Simulation summary

SrAu2Sn [P63/mmc] by r²SCAN -> lightness (L*) 80, redness (a*) 5, b* (CIELAB color) 14, chroma in the CIE L*a*b* colour space 15
Li4AmAs2 [R-3m] by r²SCAN -> lightness (L*) 59, redness (a*) -4, b* (CIELAB color) -8, chroma in the CIE L*a*b* colour space 9
ZrAgSn [P63mc] by r²SCAN -> lightness (L*) 75, redness (a*) -1, b* (CIELAB color) 0.00, chroma in the CIE L*a*b* colour space 1
Ca3Mg7Rh4 [C2/m] by r²SCAN -> lightness (L*) 83, redness (a*) 1, b* (CIELAB color) 3, chroma in the CIE L*a*b* colour space 3
PdCu3Al4 [P4/mmm] by r²SCAN -> lightness (L*) 87, redness (a*) -1, b* (CIELAB color) 2, chroma in the CIE L*a*b* colour space 2
Pd2As [Cmc21] by r²SCAN -> lightness (L*) 80, redness (a*) 1, b* (CIELAB color) 1, chroma in the CIE L*a*b* colour space 2
NiAgSb4 [P21/c] by r²SCAN -> lightness (L*) 86, redness (a*) -1, b* (CIELAB color) 2, chroma in the CIE L*a*b* colour space 2
Ti9ZnIn2 [P4/mmm] by r²SCAN -> lightness (L*) 79, redness (a*) 3, b* (CIELAB color) 7, chroma in the CIE L*a*b* colour space 7
Sc8SbAs3Te4 [R-3m] by r²SCAN -> lightness (L*) 64, redness (a*) 0.00, b* (CIELAB color) 0.00, chroma in the CIE L*a*b* colour space 0.00
Ba4Ge5Si2 [P2/m] by r²SCAN -> lightness (L*) 72, redness (a*) -1, b* (CIELAB color) 1, chroma in the CIE L*a*b* colour space 2
Ba2Pd3Sn4Bi [P-4m2] by r²SCAN -> lightness (L*) 77, redness (a*) 1, b* (CIELAB color) 6, chroma in the CIE L*a*b* colour space 6
CaLaPd8B2 [P6/mmm] by r²SCAN -> lightness (L*) 80, redness (a*) 0.00, b* (CIELAB color) 2, chroma in the CIE L*a*b* colour space 2
La4ZnSe3 [I4/mmm] by r²SCAN+rVV10 -> lightness (L*) 67, redness (a*) 3, b* (CIELAB color) 24, chroma in the CIE L*a*b* colour space 24
LaPtSi [P213] by r²SCAN -> lightness (L*) 79, redness (a*) -2, b* (CIELAB color) 5, chroma in the CIE L*a*b* colour space 5
Hf4RhGa [I422] by r²SCAN -> lightness (L*) 79, redness (a*) 4, b* (CIELAB color) 7, chroma in the CIE L*a*b* colour space 8
Ta2Ni3Si Laves phase by r²SCAN -> lightness (L*) 78, redness (a*) 1, b* (CIELAB color) 2, chroma in the CIE L*a*b* colour space 2
CaLaPt10Sb2 [R-3] by r²SCAN -> lightness (L*) 80, redness (a*) 1, b* (CIELAB color) -1, chroma in the CIE L*a*b* colour space 1
Hf6NiRh5 [Immm] by r²SCAN -> lightness (L*) 70, redness (a*) 8, b* (CIELAB color) 10, chroma in the CIE L*a*b* colour space 13
ZrIrSn [F-43m] by r²SCAN -> lightness (L*) 72, redness (a*) -5, b* (CIELAB color) -9, chroma in the CIE L*a*b* colour space 11
Mg14CuSb [P-6m2] by r²SCAN -> lightness (L*) 94, redness (a*) 0.00, b* (CIELAB color) 0.00, chroma in the CIE L*a*b* colour space 0.00
LaNi9Si3 [C2/m] by r²SCAN -> lightness (L*) 81, redness (a*) -1, b* (CIELAB color) 6, chroma in the CIE L*a*b* colour space 6
Sr2GeN2 [Cmce] by r²SCAN -> lightness (L*) 52, redness (a*) 0.00, b* (CIELAB color) -8, chroma in the CIE L*a*b* colour space 8
Sc2CuAl8 [P4/mmm] by r²SCAN -> lightness (L*) 80, redness (a*) -2, b* (CIELAB color) -3, chroma in the CIE L*a*b* colour space 4
Hf2ZrIrN [Cmcm] by r²SCAN -> lightness (L*) 76, redness (a*) -1, b* (CIELAB color) 5, chroma in the CIE L*a*b* colour space 5